{"compound": "reaction [RuOF3(OH)(H2O)] + HF ⇌ [RuOF4(H2O)] + H2O in aqueous solution", "method": "r²SCAN-D4/SMD//B3LYP-D4 with no outer waters", "remark": "not checked against measurements, and ωB97M-V/SMD's mean absolute error on binding constants is 8.1 log units", "log10 of the equilibrium constant at 25 °C": -2.2}
{"compound": "Al(Me-amd) adsorbed on Al-terminated θ-CuAl2(001) precovered with 8.2 N per nm²", "system": "1.46 nm² cell, Me-amd: N,N'-dimethylacetamidinate", "method": "r²SCAN+rVV10//rev-vdW-DF2", "remark": "the same calculation in rev-vdW-DF2 missed its lab check on clean surfaces; the surface itself rearranges; the search may have missed a lower arrangement of the layer; may include a further rebuilding of the surface; it binds differently on the clean surface", "change in adsorption energy from the clean surface (positive if weaker) [eV]": -0.37}
{"compound": "wurtzite GaN", "space_group": "P6_3mc", "system": "substitutional Na impurity at the Ga site (NaGa), charge 0, spin 1, about Cs symmetry, nucleus: Na with 4 N at 2.18 to 2.25 Å, part of the defect, 2.25 Å from the atom with the most spin", "method": "r²SCAN on HSE06 geometries", "remark": "the isotropic part lacks core polarization", "isotropic ²³Na hyperfine coupling a [MHz]": -19.5, "axial ²³Na hyperfine coupling b (A∥ = a + 2b) [MHz]": -5.18}
{"compound": "CH3CH2CH2CH2 on Si-terminated tetragonal WSi2(112)", "method": "optB88-vdW//rev-vdW-DF2", "remark": "the same calculation in rev-vdW-DF2 missed its lab check", "formation energy (against CH4(g) and H2(g)) [eV]": 1.19}
{"compound": "EtSH adsorbed on bare NiSi(010), in the setting Pnma, whose b is the shortest axis", "system": "undissociated, 0.89 molecules/nm²", "method": "r²SCAN+rVV10", "remark": "the thin slab distorts; the surface is metastable, as it has a lower form; at best metastable, as a reacted form is lower in r2SCAN+rVV10", "net Bader charge on the adsorbate [e]": 0.07, "work function change on adsorption [eV]": -0.90}
{"compound": "amorphous In-Ga-Zn-O (In:Ga:Zn = 1:4:1)", "system": "In atom (neighbours O at 2.14, 2.15, 2.16, 2.22 and 2.23 Å; nearest metal Ga at 3.00 Å; 4.3 Å from the defect) at an O vacancy (charge +1; the missing O was bonded to 1 In and 2 Ga; nearest metals In at 1.2 Å, Ga at 2.6 Å, Ga at 3.1 Å, Ga at 3.3 Å and Zn at 3.4 Å)", "method": "r2SCAN", "remark": "a learned potential made the glass; this form is never the stable one in HSE06", "net s spin on the atom (in its PAW sphere) [electrons]": 0.002, "net p spin on the atom (in its PAW sphere) [electrons]": 0.000, "net d spin on the atom (in its PAW sphere) [electrons]": 0.001}
{"compound": "monoclinic HfO2 (P21/c) alloyed with Ce at 6.25% of the metal sites", "system": "epitaxially strained to the (111) plane of the polar phase at +3% biaxial strain, in its own lowest-energy orientation, single Hf30Ce2O64 SQS", "method": "r²SCAN+rVV10", "remark": "not checked against measurements", "computed band gap (counting any defect levels) [eV]": 2.55}
{"compound": "cleavage of the Ge–Sn bond by aqueous OH⁻ in the GeF3-SnH3 cluster model of GeSn", "system": "extra explicit waters: 3, etchant: 1 M, mechanism: associative", "method": "ωB97M-V/SMD//B3LYP-D4", "remark": "this method missed its lab check", "electronic energy of the reactant complex relative to the separated reactants [kJ/mol]": -27.0, "electronic energy of the first intermediate relative to the separated reactants (adduct) [kJ/mol]": -127.9, "electronic energy of the second transition state relative to the separated reactants (Ge-O forms and Ge-Sn breaks) [kJ/mol]": -23.8, "electronic energy of the second intermediate relative to the separated reactants (with the bond broken and a new group on the center) [kJ/mol]": -35.0, "electronic energy of the third transition state relative to the separated reactants (H transfer) [kJ/mol]": -24.7, "electronic energy of the third intermediate relative to the separated reactants (with the bond broken and a new group on the center) [kJ/mol]": -32.3}
{"compound": "gas-phase dissociation SiMe2(NHMe)⁻ → SiMe2⁻ + NHMe", "method": "ωB97M-V//ωB97X-D3(BJ)", "remark": "not checked against measurements", "dissociation energy at 0 K [eV]": 3.54}
{"compound": "H-passivated Si(001)-(2×1)", "system": "reaction SiH3(g) + H* → SiH4(g) (abstraction by a radical) at a surface Ge atom next to Ge, in-plane supercell area 2.36 nm²", "method": "r²SCAN+rVV10", "remark": "not checked against measurements", "adsorption energy before reaction (negative if bound) [eV]": -0.20, "reaction energy (from the separated reactants to the separated products) [eV]": -0.77, "reaction energy (from the separated reactants to the adsorbed products, before desorption) [eV]": -0.99, "desorption energy of the gaseous product [eV]": 0.22}
{"compound": "gaseous TiCl2(OH)2", "method": "PBE0-D3(BJ)", "Ti-Cl distance (centre to ligand) [Å]": 2.200, "Ti-O distance (centre to ligand) [Å]": 1.769, "intrinsic atomic orbital charge on the central Ti [e]": 1.40, "Bader charge on the central Ti [e]": 2.23}
{"compound": "Cu2Si2Sr", "space_group": "I4/mmm", "method": "PBEsol", "remark": "not checked against measurements", "squared Drude plasma energy (along a) [eV²]": 29.1, "squared Drude plasma energy (along c) [eV²]": 42.5}
{"compound": "(0001) face of low quartz (α-SiO2), terminated by geminal silanols at 9.7 per nm²", "system": "Ta atom (bonded to 5 Cl, and to O of the surface) of intact adsorbed TaCl5, areal coverage of 0.70 per square nanometer", "method": "HSE06 ΔSCF on r²SCAN+rVV10 geometries", "remark": "not checked against measurements; less sure for a transition metal in a compound", "core-level Ta 4f7/2 binding-energy shift (relative to Ta bonded to 5 Cl in gaseous TaCl5) [eV]": -0.76}
{"compound": "HfO2(-111) (monoclinic, hydroxylated, terminal OH 2.3/nm², bridging OH 2.3/nm²)", "system": "band of the Hf-O stretch of OH bonded to Hf (mixed with the motion of the slab's own bonds; one mode per cell) at the reacting site before the step O-H* + HfBr4 → O-HfBr3* + HBr, 1.3 nm² per periodic cell", "method": "PBEsol", "remark": "such values missed their lab check in r2SCAN+rVV10; less sure, as it couples to atoms that were held", "harmonic wavenumber [cm-1]": 521}
{"compound": "[Cu(C4H3O6)(H2O)3]⁻ in aqueous solution", "system": "square pyramidal, doublet, ligand bound by 1 alcohol O and 1 carboxyl O, protonated at alcohol O; ligand, in any protonation state: L-tartrate", "method": "B3LYP-D4/C-PCM with no outer waters", "bond length from Cu to the ligand's alcohol O [Å]": 1.898, "bond length from Cu to the ligand's carboxyl O [Å]": 2.011, "shortest bond length from Cu to water [Å]": 2.040, "longest bond length from Cu to water [Å]": 2.284}
{"compound": "amorphous InGaZnO4", "system": "O atom (bonded to 2 In and 2 Zn; 3.34 Å from the defect) at an O vacancy (charge +2; the missing O was bonded to 1 In, 1 Ga and 1 Zn; nearest metals In at 1.7 Å, Zn at 2.1 Å, Zn at 3.0 Å, Ga at 3.1 Å and Ga at 3.4 Å)", "method": "r2SCAN", "remark": "not checked against measurements; a learned potential made the glass; includes a lasting rearrangement of the glass; without the cell's charged background, about 0.2 eV higher per unit of positive charge; with the core hole its sign may differ", "initial-state O 1s binding-energy shift (relative to its element's mean in the defect-free film) [eV]": 0.61, "initial-state O 1s binding-energy shift (relative to the same atom without the defect) [eV]": 0.17}
{"compound": "H-covered Ge(001)-2×1", "system": "reaction Ge2H6(g) + H* → GeH3* + GeH4(g) (exchange with a surface group; the molecule's Ge atom gives one of its own H atoms to the leaving group, and takes the surface's) at a surface Ge atom, 2.56 nm² cell", "method": "transition-state theory on r²SCAN+rVV10", "remark": "not checked against measurements", "log10 of the rate of crossing the barrier in s⁻¹ (from the gas at 1 Torr, per free site, 300 °C)": -8.1, "log10 of the rate of crossing the barrier in s⁻¹ (from the gas at 1 Torr, per free site, 400 °C)": -6.4, "log10 of the rate of crossing the barrier in s⁻¹ (from the gas at 1 Torr, per free site, 500 °C)": -5.1, "log10 of the rate constant of crossing the barrier in s⁻¹ (from the adsorbed state, 300 °C)": 0.0, "log10 of the rate constant of crossing the barrier in s⁻¹ (from the adsorbed state, 400 °C)": 2.0, "log10 of the rate constant of crossing the barrier in s⁻¹ (from the adsorbed state, 500 °C)": 3.6}
{"compound": "4H-CSi", "system": "Ni interstitial (Ni_i)", "method": "r2SCAN", "distance from the Ni atom to its nearest neighbour, C (charge +2) [Å]": 2.08, "distance from the Ni atom to its nearest neighbour, C (charge +1) [Å]": 1.94}
{"compound": "adsorbed HF on Ru(0001) with preadsorbed CO at 3.9 per nm²", "system": "slab cell with a surface area of 1.02 nm²", "method": "r²SCAN+rVV10//rev-vdW-DF2", "remark": "the same calculation in rev-vdW-DF2 missed its lab check on clean surfaces; it binds differently on the clean surface", "change in adsorption energy from the clean surface (positive if weaker) [eV]": -0.23}
{"compound": "reaction Mo(C6H6)(CO)3(g) + 3/4 CH3CH(CH3)OH(g) → Mo(s) + 5/4 C6H6(g) + 3/4 CH3C(CH3)O(g) + 3/2 CO2(g)", "method": "rev-vdW-DF2", "remark": "this method missed its lab check, putting depositions too far uphill", "electronic reaction energy [eV]": -0.81, "reaction free energy with each gas at 1 bar (200 °C) [eV]": -1.91, "reaction free energy with each gas at 1 bar (300 °C) [eV]": -2.12, "reaction free energy with each gas at 1 bar (400 °C) [eV]": -2.34}
{"compound": "a-SiBCN (8 at.% H, Si28B24N54C8H10 supercell)", "system": "one He atom, at rest in the lowest-energy site of one cell, centered 2.6 Å from the nearest atom of the pristine glass, shortest contact He–H 2.60 Å", "method": "r²SCAN+rVV10", "remark": "the glass is a bond-switching model", "Bader charge of He [e]": -0.02, "largest displacement of an atom of the glass [Å]": 0.01, "strain energy of the glass [eV]": 0.00}
{"compound": "AlN(10-10) with 1 ML NH2 atop surface Al and 1 ML H atop surface N (one per site)", "system": "band of the symmetric N-H stretch of NH2 bonded to Al (one mode per cell) at the reacting site after the step N-H* + Hf(NEtMe)4 → N-Hf(NEtMe)3* + HNEtMe, 0.9 nm² per periodic cell", "method": "rev-vdW-DF2", "remark": "the product may have lower forms", "mean length of the stretching bonds [Å]": 1.022}
{"compound": "Si dangling-bond defect of the Si_2O≡Si type near the interface of HfO2 on Si(001)", "system": "bottom interface Si(001)/HfO2, no. 2, 0.6 Å on the Si side", "method": "TASK", "remark": "one site in one model; the same calculation in HSE06 failed its lab check", "effective correlation energy U (charge 0) [eV]": 0.96}
{"compound": "a free-standing (110) film of 4 cation layers cut from tetragonal (P42/nmc) ZrO2", "system": "indexed on a 3.6 × 3.6 × 5.2 Å cell, in-plane lattice relaxed, with areas as cut, bare, held to its symmetry", "method": "r²SCAN+rVV10", "remark": "not checked against measurements; keeps its phase only while its symmetry is held", "mean bond length in cation layer 1 (counted from the surface, mean of both faces) [Å]": 2.079, "mean bond length in cation layer 2 (counted from the surface, mean of both faces) [Å]": 2.151}
{"compound": "amorphous In-Zn oxide (In:Zn = 1:3)", "system": "O atom (bonded to 1 In and 3 Zn; 2.51 Å from the defect) at an O vacancy holding two H (charge 0; as two H on metals; the missing O was bonded to 3 In and 1 Zn; nearest metals In at 2.1 Å, Zn at 2.1 Å, In at 2.2 Å, In at 2.6 Å and Zn at 2.9 Å)", "method": "r2SCAN", "remark": "not checked against measurements; a learned potential made the glass; with the core hole its sign may differ", "initial-state O 1s binding-energy shift (relative to its element's mean in the defect-free film) [eV]": -0.12, "initial-state O 1s binding-energy shift (relative to the same atom without the defect) [eV]": -0.26}
{"compound": "GaN:Be (rock salt, 12.5 cation% Be, 4.17% of N sites vacant for charge compensation)", "system": "zero stress, one Ga42Be6N46 special quasirandom structure (SQS)", "method": "r²SCAN+rVV10", "remark": "this method missed its lab check", "energy relative to the wurtzite phase [meV per formula unit]": 797.9}
{"compound": "bare W(110)", "system": "reaction HfCp(NMe2)3 → C11H22HfN3* + H* (by C-H scission; HfCp(NMe2)3 = (cyclopentadienyl)tris(dimethylamido)hafnium) at a full inhibitor layer of butyl(dimethylamino)dimethylsilane (bound by SiMe2(nBu)(NMe2) → SiC8H20N* + ½ H2; 2.0 per nm²), less one molecule per cell,, 1.48 nm² cell", "method": "r²SCAN+rVV10", "Bader charge of the reacting C atom at the transition state [e]": -0.56, "Bader charge of the reacting H atom at the transition state [e]": -0.18}
{"compound": "gas-phase reaction SiH3OCH(CH2N(CH3)2)(CH3) → SiHOCH(CH2N(CH3)2)(CH3) + H2", "method": "RPBE//PBE0-D3(BJ)", "remark": "not checked against measurements", "reaction enthalpy at 298 K [kJ/mol]": 106.2}
{"compound": "gas-phase reaction CH3CH2OH + cyclo[OSiH2OSiH2OSiH2OSiH2] → CH3CH2OSiH2OSiH2OSiH2OSiH2OH", "system": "second reactant: a molecular model of a siloxane ring of four Si; surface modeled: silica", "method": "ωB97X-D3(BJ)", "reaction entropy at 298 K and 1 bar [J/(mol K)]": -154.9, "zero-point contribution to the reaction enthalpy [kJ/mol]": 4.8}
{"compound": "hydroxylated bixbyite Y2O3(111) with 3.1×10¹⁴ cm⁻² bridging OH groups", "system": "reaction O-H* + HfCl4 → O-HfCl3* + HCl (first ligand exchange), in-plane supercell area 1.94 nm²", "method": "r²SCAN+rVV10", "remark": "this method missed its lab check on barriers; a barrierless path may exist; a lower path may exist; other bonds change too; the saddle may be that of another motion", "reverse barrier (from the adsorbed products) [eV]": 0.10, "overall barrier (largest rise from any state to a later one, desorption included) [eV]": 1.99}
{"compound": "gas-phase dissociation SiMe3(NHtBu) → SiMe2(NHtBu) + CH3", "method": "B2GP-PLYP-D3(BJ)//ωB97X-D3(BJ)", "remark": "not checked against measurements", "bond dissociation energy at 0 K [eV]": 3.79}
{"compound": "an isolated pair of neutral B and Au atoms", "system": "lowest electronic state found, spin-unrestricted", "method": "scalar-relativistic r²SCAN", "expectation value of S² (1.1 Å apart)": 0.00, "expectation value of S² (1.2 Å apart)": 0.00, "expectation value of S² (1.3 Å apart)": 0.00, "expectation value of S² (1.4 Å apart)": 0.00, "expectation value of S² (1.5 Å apart)": 0.00, "expectation value of S² (1.6 Å apart)": 0.00}